Calculated properties

water-induced Ge–H bond scission in the GeH(GeH₃)₂–H cluster model of Ge in aqueous media, direct mechanism in pure water, no adduct, 2 extra explicit H2O / LC-ωPBE-D3(BJ)/SMD//B3LYP-D4 (remark: this method missed its lab check) / Gibbs energy change ΔG for forming the prereaction complex from the separated reactants at 25 °C 18.6 kJ mol⁻¹ / relative Gibbs free energy of the TS for Ge–O formation, Ge–H cleavage and H transfer at 25 °C (separated reactants = 0) 217.1 kJ mol⁻¹ / ΔGPC relative to isolated reactants (T = 25 °C) 29.7 kJ mol⁻¹
the aqueous cleavage of the Ge-H bond of Ge(SiH3)2F-H (a cluster model of SiGe) by OH⁻, 3 further explicit waters, etchant at 1 mol/L, associative path / LC-ωPBE-D3(BJ)/SMD//B3LYP-D4 (remark: this method missed its lab check) / Gibbs energy change ΔG for forming the prereaction complex from the separated reactants at 25 °C 34.3 kJ mol⁻¹ / relative Gibbs energy of the intermediate adduct (25 °C, separated reactants taken as zero) -5.6 kJ mol⁻¹ / free-energy change at 25 °C on going from the separated reactants to the second transition state (in which Ge–H breaks and 2 H transfers occur) 98.6 kJ mol⁻¹ / ΔGPC relative to isolated reactants (T = 25 °C) -13.0 kJ mol⁻¹
aqueous-phase scission of the zirconium–oxygen bond in Zr(OH)₃-OZr(OH)₃ (a molecular model for ZrO₂) by the HF₂⁻ ion, explicit solvation by 3 further H2O, 1 mol dm⁻³ etchant, mechanism in which the metal first coordinates the new ligand / LC-ωPBE-D3(BJ)/SMD//B3LYP-D4 (remark: this method missed its lab check; includes the metal's uptake of water; the metal may hold too few waters; forms with a further bridge, which can be much lower, were left out) / Gibbs energy change ΔG for forming the prereaction complex from the separated reactants at 25 °C -25.5 kJ mol⁻¹ / activation free energy from the separated reactants to the first transition state (Zr–F bond formation) at 25 °C -8.7 kJ mol⁻¹ / G(first intermediate) − G(separated reactants) at 25 °C (intermediate with the bond intact and a new non-water group on the metal) -89.5 kJ mol⁻¹ / G(TS2) − ΣG(isolated reactants) for the Zr–F bond-forming step at 25 °C -47.6 kJ mol⁻¹ / relative Gibbs energy ΔG of INT2 (bond uncleaved, incoming non-water group bound to the metal, 25 °C, separated reactants as zero) -116.6 kJ mol⁻¹ / TS3 Gibbs energy vs. free reactants (2 H transfers, 25 °C) -82.5 kJ mol⁻¹
the aqueous cleavage of the Si-Si bond of SiH3-SiH3 (a cluster model of silicon) by water (helped by F⁻), 3 further explicit waters, etchant at 1 mol/L, direct path with no adduct / LC-ωPBE-D3(BJ)/SMD//B3LYP-D4 (remark: this method missed its lab check) / Gibbs energy change ΔG for forming the prereaction complex from the separated reactants at 25 °C 30.3 kJ mol⁻¹ / ΔG(separated reactants → intermediate) at 25 °C, with the bond cleaved and a new substituent on the central atom 106.0 kJ mol⁻¹ / ΔG‡ of TS2 (3 H transfers) measured from the separated reactants at 25 °C 106.8 kJ mol⁻¹ / ΔGPC relative to isolated reactants (T = 25 °C) -43.6 kJ mol⁻¹
the aqueous cleavage of the Si-O bond of SiF3-OSO2OH (a cluster model of SiO2 in sulfuric acid) by HF with H3O⁺, 3 further explicit waters, etchant at 1 mol/L, its parts already together, associative path / LC-ωPBE-D3(BJ)/SMD//B3LYP-D4 (remark: this method missed its lab check) / Gibbs energy change ΔG for forming the prereaction complex from the separated reactants at 25 °C -5.4 kJ mol⁻¹ / Gibbs free energy of the first transition state (Si-F bond formation and H transfer) relative to the separated reactants at 25 °C 14.7 kJ mol⁻¹ / relative Gibbs energy of the intermediate adduct (25 °C, separated reactants taken as zero) -18.6 kJ mol⁻¹ / ΔGPC relative to isolated reactants (T = 25 °C) -28.8 kJ mol⁻¹
aqueous cleavage of the Si-O bond of Si(CH3)3-OSiH3 (a cluster model of a low-k organosilicate) by water (helped by F⁻), explicit solvation by 3 extra waters, 1 molar etchant, direct channel, not via an adduct / r2SCAN-D4/SMD//B3LYP-D4 (remark: this method missed its lab check) / Gibbs energy change ΔG for forming the prereaction complex from the separated reactants at 25 °C 29.9 kJ mol⁻¹ / Gibbs energy of the transition state relative to the separated reactants (Si-O forms, Si-O breaks and H transfer, 25 °C) 111.7 kJ/mol / ΔGPC relative to isolated reactants (T = 25 °C) 28.6 kJ mol⁻¹
aqueous cleavage of the Ge-Ge bond of GeH2(GeH3)-GeH3 (a cluster model of germanium) by water (helped by F⁻), explicit solvation by 3 extra waters, 1 molar etchant, direct channel, not via an adduct / ωB97M-V/C-PCM//B3LYP-D4 (remark: this method missed its lab check) / Gibbs energy change ΔG for forming the prereaction complex from the separated reactants at 25 °C 38.8 kJ mol⁻¹ / ΔG(separated reactants → intermediate) at 25 °C, with the bond cleaved and a new substituent on the central atom 137.0 kJ mol⁻¹ / ΔG‡ of TS2 (2 H transfers) measured from the separated reactants at 25 °C 153.7 kJ mol⁻¹ / ΔGPC relative to isolated reactants (T = 25 °C) 60.6 kJ mol⁻¹
Ge-H cleavage reaction between F⁻(aq) and the Ge(GeH₃)₂(SiH₃)-H cluster model of SiGe, explicit solvation by 3 extra waters, 1 molar etchant, direct channel, not via an adduct / ωB97M-V/C-PCM//B3LYP-D4 (remark: this method missed its lab check) / Gibbs energy change ΔG for forming the prereaction complex from the separated reactants at 25 °C 46.2 kJ mol⁻¹ / relative Gibbs free energy of the TS for Ge–F formation, Ge–H cleavage and H transfer at 25 °C (separated reactants = 0) 176.3 kJ mol⁻¹ / ΔGPC relative to isolated reactants (T = 25 °C) 62.4 kJ mol⁻¹
aqueous oxidation of the Si-Si bond of Si(OH)-Si at a corner of a ten-atom cage cut from silicon and capped with H, as on a (111) face (a cluster model of silicon) by H2O2, microsolvated by 3 additional H2O, c(etchant) = 1 mol/L, oxidation in multiple steps / PBE0-D3(BJ)/SMD//B3LYP-D4 (remark: this method missed its lab check) / Gibbs energy change ΔG for forming the prereaction complex from the separated reactants at 25 °C 12.7 kJ mol⁻¹ / ΔG for forming the first intermediate, an adduct, from the separate reactants at 25 °C 78.5 kJ mol⁻¹ / free energy of the hydrogen-transfer transition state TS2 with respect to the isolated reactants at 25 °C 88.4 kJ mol⁻¹ / ΔG(separated reactants → adduct Int2) at 25 °C 76.1 kJ mol⁻¹ / Gibbs energy of the third transition state relative to the separated reactants (Si-O forms, Si-Si breaks, O-O breaks and 2 H transfers, 25 °C) 87.3 kJ/mol / ΔGPC relative to isolated reactants (T = 25 °C) -462.1 kJ mol⁻¹
peracetic acid oxidation of the Si-H bond of Si(OH)F₂-H in water, microsolvated by 3 additional H2O, c(etchant) = 1 mol/L, oxidation in multiple steps / ωB97M-V/SMD//B3LYP-D4 (remark: this method missed its lab check) / Gibbs energy change ΔG for forming the prereaction complex from the separated reactants at 25 °C 22.0 kJ mol⁻¹ / Gibbs free energy of the first transition state (Si-O bond formation and H transfer) relative to the separated reactants at 25 °C 38.0 kJ mol⁻¹ / ΔG for forming the first intermediate, an adduct, from the separate reactants at 25 °C 35.6 kJ mol⁻¹ / ΔG(separated reactants → adduct Int2) at 25 °C 34.9 kJ mol⁻¹ / G(TS3, Si-O forming) − G(separated reactants) at 25 °C 51.4 kJ mol⁻¹ / G(INT3, adduct) − G(separated reactants) at 25 °C 21.2 kJ mol⁻¹
aqueous cleavage of the Si-O bond of Si(CH3)3-OSiH3 (a cluster model of a low-k organosilicate) by HF with acetic acid, 3 additional explicit water molecules, 1 M preassociated etchant, direct pathway without adduct formation / PBE0-D3(BJ)/SMD//B3LYP-D4 (remark: this method missed its lab check) / Gibbs energy change ΔG for forming the prereaction complex from the separated reactants at 25 °C 23.5 kJ mol⁻¹ / G(TS) − G(separated reactants) for Si–F bond making, Si–O bond breaking and 2 H transfers at 25 °C 98.0 kJ mol⁻¹ / ΔGPC relative to isolated reactants (T = 25 °C) 16.0 kJ mol⁻¹
the aqueous oxidation of the Si-Si bond of SiH2F-SiH3 (a cluster model of silicon) by peracetic acid, 3 further explicit waters, etchant at 1 mol/L, multistep oxidation / PBE0-D3(BJ)/SMD//B3LYP-D4 (remark: this method missed its lab check) / Gibbs energy change ΔG for forming the prereaction complex from the separated reactants at 25 °C 24.5 kJ mol⁻¹ / first transition-state Gibbs energy referenced to infinitely separated reactants (silicon–oxygen bond formation and 2 hydrogen transfers, 25 °C) 33.4 kJ mol⁻¹ / relative Gibbs energy of the intermediate adduct (25 °C, separated reactants taken as zero) 32.7 kJ mol⁻¹ / G(TS2) − G(separated reactants) at 25 °C (TS2: Si–O formation, Si–Si and O–O cleavage, 2 H transfers) 61.5 kJ mol⁻¹ / ΔGPC relative to isolated reactants (T = 25 °C) -491.4 kJ mol⁻¹
Si–Ge bond cleavage in Si(SiH₃)₂(OH)-GeH₃ (a cluster model of SiGe) by HF in aqueous solution, 3 additional explicit water molecules, 1 M etchant, associative mechanism / ωB97M-V/SMD//B3LYP-D4 (remark: this method missed its lab check) / Gibbs energy change ΔG for forming the prereaction complex from the separated reactants at 25 °C 21.0 kJ mol⁻¹ / first transition-state Gibbs energy referenced to infinitely separated reactants (silicon–fluorine bond formation and 2 hydrogen transfers, 25 °C) 56.8 kJ mol⁻¹ / ΔG for forming the first intermediate, an adduct, from the separate reactants at 25 °C 52.4 kJ mol⁻¹ / ΔG‡(TS2) with respect to the separated reactants for Si–Ge bond scission at 25 °C 73.2 kJ mol⁻¹ / Gibbs energy of the 2nd intermediate with respect to the infinitely separated reactants at 25 °C (bond ruptured, new group attached to the centre) 61.4 kJ mol⁻¹ / ΔGPC relative to isolated reactants (T = 25 °C) -68.3 kJ mol⁻¹
aqueous oxidation of the Si-Si bond of Si(OH)-Si under the dimer of a nine-atom cage cut from Si(100) and capped with H (a cluster model of silicon) by peracetic acid, microsolvated by 3 additional H2O, c(etchant) = 1 mol/L, oxidation in multiple steps / ωB97M-V/SMD//B3LYP-D4 (remark: this method missed its lab check) / Gibbs energy change ΔG for forming the prereaction complex from the separated reactants at 25 °C 14.3 kJ mol⁻¹ / first transition-state Gibbs energy referenced to infinitely separated reactants (silicon–oxygen bond formation and 2 hydrogen transfers, 25 °C) 78.4 kJ mol⁻¹ / relative Gibbs energy of the intermediate adduct (25 °C, separated reactants taken as zero) 72.1 kJ mol⁻¹ / G(TS2) − G(separated reactants) at 25 °C (TS2: Si–O formation, Si–Si and O–O cleavage) 78.2 kJ mol⁻¹ / ΔGPC relative to isolated reactants (T = 25 °C) -499.2 kJ mol⁻¹
aqueous cleavage of the Si-Si bond of Si(OSiH3)(SiH3)(OH)-SiH3 (a cluster model of silicon with oxygen) by HF2⁻, 3 additional explicit water molecules, 1 M etchant, associative mechanism / r2SCAN-D4/SMD//B3LYP-D4 (remark: this method missed its lab check) / Gibbs energy change ΔG for forming the prereaction complex from the separated reactants at 25 °C 14.8 kJ mol⁻¹ / first transition-state Gibbs energy referenced to infinitely separated reactants (silicon–fluorine bond formation and 2 hydrogen transfers, 25 °C) 30.6 kJ mol⁻¹ / ΔG for forming the first intermediate, an adduct, from the separate reactants at 25 °C 27.5 kJ mol⁻¹ / ΔG(TS2, Si–Si cleavage) vs. separated reactants at 25 °C 48.4 kJ mol⁻¹ / Gibbs energy of the 2nd intermediate with respect to the infinitely separated reactants at 25 °C (bond ruptured, new group attached to the centre) 30.7 kJ mol⁻¹ / ΔG‡ for H transfer via TS3 measured from the separated reactants at 25 °C 30.9 kJ mol⁻¹
the aqueous cleavage of the Si-N bond of Si(OSi(OH)3)(OH)2-NHSiH3 (a cluster model of nitride with silica on it) by water (helped by H3PO4), 3 further explicit waters, etchant at 1 mol/L, associative path / ωB97M-V/SMD//B3LYP-D4 (remark: this method missed its lab check) / Gibbs energy change ΔG for forming the prereaction complex from the separated reactants at 25 °C 15.7 kJ mol⁻¹ / activation free energy from the separated reactants to the first transition state (Si–O bond formation) at 25 °C 39.1 kJ mol⁻¹ / relative Gibbs energy of the intermediate adduct (25 °C, separated reactants taken as zero) 23.1 kJ mol⁻¹ / ΔG(separated reactants → TS2) for Si–N bond cleavage with transfer of hydrogen at 25 °C 37.2 kJ mol⁻¹ / ΔGPC relative to isolated reactants (T = 25 °C) -38.0 kJ mol⁻¹
the aqueous cleavage of the Si-O bond of Si(OSiH3)(OH)2-OSiH3 (a cluster model of SiO2) by HF with acetic acid, 3 further explicit waters, etchant at 1 mol/L, its parts already together, associative path / PBE0-D3(BJ)/SMD//B3LYP-D4 (remark: this method missed its lab check) / Gibbs energy change ΔG for forming the prereaction complex from the separated reactants at 25 °C 14.3 kJ mol⁻¹ / activation free energy from the separated reactants to the first transition state (Si–F bond formation) at 25 °C 56.5 kJ mol⁻¹ / ΔG for forming the first intermediate, an adduct, from the separate reactants at 25 °C 37.6 kJ mol⁻¹ / ΔG(separated reactants → adduct Int2) at 25 °C 40.7 kJ mol⁻¹ / ΔGPC relative to isolated reactants (T = 25 °C) 12.8 kJ mol⁻¹
Si(OH)₂F–CH₃ + HF₂⁻(aq) (Si–C cleavage, low-k SiCOH cluster model), explicit solvation by 3 extra waters, 1 molar etchant, direct channel, not via an adduct / ωB97M-V/C-PCM//B3LYP-D4 (remark: this method missed its lab check) / Gibbs energy change ΔG for forming the prereaction complex from the separated reactants at 25 °C 8.4 kJ mol⁻¹ / Gibbs energy of the transition state relative to the separated reactants (Si-F forms, Si-C breaks and H transfer, 25 °C) 149.3 kJ/mol / ΔGPC relative to isolated reactants (T = 25 °C) -100.8 kJ mol⁻¹
HCl-induced Zr–N bond rupture in the oxidized zirconium nitride surface model Zr(OH)₃-NH₂ under aqueous conditions, route starting with metal binding of the new group, in 1 M pre-associated etchant with 3 extra explicit solvent waters / ωB97M-V/C-PCM//B3LYP-D4 (remark: this method missed its lab check; includes the metal's uptake of water; the metal may hold too few waters) / Gibbs energy change ΔG for forming the prereaction complex from the separated reactants at 25 °C -180.4 kJ mol⁻¹ / activation free energy from the separated reactants to the first transition state (Zr–Cl bond formation) at 25 °C -145.1 kJ mol⁻¹ / relative free energy of the pre-cleavage intermediate carrying a new non-aqua ligand on the metal (25 °C, sum of isolated reactants set to zero) -183.2 kJ mol⁻¹ / ΔG‡(TS2) with respect to the separated reactants for Zr–N bond scission at 25 °C -113.9 kJ mol⁻¹ / ΔGPC relative to isolated reactants (T = 25 °C) -179.5 kJ mol⁻¹
aqueous-phase scission of the silicon–germanium bond in Si(GeH₃)(OH)₂-GeH₃ (a molecular model for SiGe) by the NH₂O⁻ ion, 3 additional explicit water molecules, 1 M etchant, associative mechanism / LC-ωPBE-D3(BJ)/SMD//B3LYP-D4 (remark: this method missed its lab check) / Gibbs energy change ΔG for forming the prereaction complex from the separated reactants at 25 °C -23.9 kJ mol⁻¹ / Gibbs free energy of the first transition state (Si-O bond formation and H transfer) relative to the separated reactants at 25 °C 15.4 kJ mol⁻¹ / ΔG for forming the first intermediate, an adduct, from the separate reactants at 25 °C -2.8 kJ mol⁻¹ / ΔG‡(TS2) with respect to the separated reactants for Si–Ge bond scission at 25 °C 11.5 kJ mol⁻¹ / Gibbs energy of the 2nd intermediate with respect to the infinitely separated reactants at 25 °C (bond ruptured, new group attached to the centre) -15.9 kJ mol⁻¹ / ΔG‡ for H transfer via TS3 measured from the separated reactants at 25 °C -9.9 kJ mol⁻¹
cleavage of the Si–Si bond in the Si cluster model SiH₂(OH)-SiH₂OH by aqueous OH⁻, 3 additional explicit water molecules, 1 M etchant, associative mechanism / PBE0-D3(BJ)/SMD//B3LYP-D4 (remark: this method missed its lab check) / Gibbs energy change ΔG for forming the prereaction complex from the separated reactants at 25 °C -22.3 kJ mol⁻¹ / Gibbs free energy of the first transition state (Si-O bond formation and H transfer) relative to the separated reactants at 25 °C 19.6 kJ mol⁻¹ / ΔG for forming the first intermediate, an adduct, from the separate reactants at 25 °C 12.1 kJ mol⁻¹ / ΔG(TS2, Si–Si cleavage) vs. separated reactants at 25 °C 33.4 kJ mol⁻¹ / Gibbs energy of the 2nd intermediate with respect to the infinitely separated reactants at 25 °C (bond ruptured, new group attached to the centre) 3.3 kJ mol⁻¹ / ΔG‡ for H transfer via TS3 measured from the separated reactants at 25 °C 6.5 kJ mol⁻¹
the aqueous cleavage of the Hf-N bond of Hf(NH2)3-NHHf(NH2)3 (a cluster model of a nitrogen-rich nitride of Hf) by HF, 3 further explicit waters, etchant at 1 mol/L, a path on which the metal first binds the new group / ωB97M-V/SMD//B3LYP-D4 (remark: this method missed its lab check; includes the metal's uptake of water; the metal may hold too few waters; forms with a further bridge, which can be much lower, were left out) / Gibbs energy change ΔG for forming the prereaction complex from the separated reactants at 25 °C -368.0 kJ mol⁻¹ / activation free energy from the separated reactants to the first transition state (Hf–F bond formation) at 25 °C -363.1 kJ mol⁻¹ / relative free energy of the pre-cleavage intermediate carrying a new non-aqua ligand on the metal (25 °C, sum of isolated reactants set to zero) -442.9 kJ mol⁻¹ / ΔG‡(TS2) with respect to the separated reactants for Hf–N bond scission at 25 °C -395.0 kJ mol⁻¹ / ΔGPC relative to isolated reactants (T = 25 °C) -400.8 kJ mol⁻¹
hydrolysis of the Si-Si bond in Si(SiH₃)₂(OH)-SiH₃ (a cluster model of silicon) in aqueous solution, pure water, 6 explicit water molecules added, via the associative pathway / ωB97M-V/SMD//B3LYP-D4 (remark: this method missed its lab check) / Gibbs energy change ΔG for forming the prereaction complex from the separated reactants at 25 °C 13.8 kJ mol⁻¹ / first transition-state Gibbs energy referenced to infinitely separated reactants (silicon–oxygen bond formation and 2 hydrogen transfers, 25 °C) 92.7 kJ mol⁻¹ / ΔG for forming the first intermediate, an adduct, from the separate reactants at 25 °C 90.5 kJ mol⁻¹ / ΔG(TS2) vs. separated reactants (Si-Si breaks, H transfer, 25 °C) 95.4 kJ mol⁻¹ / Gibbs energy of the 2nd intermediate with respect to the infinitely separated reactants at 25 °C (bond ruptured, new group attached to the centre) 84.4 kJ mol⁻¹ / ΔGPC relative to isolated reactants (T = 25 °C) -75.2 kJ mol⁻¹
aqueous Si-H hydrolysis of the SiGe model cluster Si(GeH₃)(SiH₃)₂-H by H2O, pure water, 3 explicit water molecules added, via the associative pathway / ωB97M-V/C-PCM//B3LYP-D4 (remark: this method missed its lab check) / Gibbs energy change ΔG for forming the prereaction complex from the separated reactants at 25 °C 34.5 kJ mol⁻¹ / relative Gibbs energy of the intermediate adduct (25 °C, separated reactants taken as zero) 123.7 kJ mol⁻¹ / free-energy change at 25 °C on going from the separated reactants to the second transition state (in which Si–H breaks and 2 H transfers occur) 149.0 kJ mol⁻¹ / ΔGPC relative to isolated reactants (T = 25 °C) -21.4 kJ mol⁻¹